DFT results

Mg4NiRh6As6 in Im-3m / r2SCAN / energy of formation: -0.6 eV per atom
ordered Cs$_{0.5}$Rb$_{0.5}$Ni$_9$In$_8$Sb$_2$ in R3m / r2SCAN+rVV10 / energy of formation: -0.2 eV per atom
CsSc9Ir8Pt4Al5Te2 in Pmmm / r2SCAN / energy of formation: -1.2 eV per atom
intermetallic SrPd$_2$Bi$_2$ in P4/nmm / r2SCAN / energy of formation: -0.6 eV per atom
BaLa$_3$SbTe$_3$ in P4/mmm / r2SCAN+rVV10 / energy of formation: -1.8 eV per atom
Mg$_8$PtCd$_7$Si$_{16}$P$_{32}$ in P$\bar{4}$ / r2SCANh / energy of formation: -0.4 eV per atom
lithium tin phosphide (LiSnP) in P6$_3$mc / r2SCAN+rVV10 / energy of formation: -0.4 eV per atom
Ge2SiN4 in Fd-3m / r2SCAN / energy of formation: -0.3 eV per atom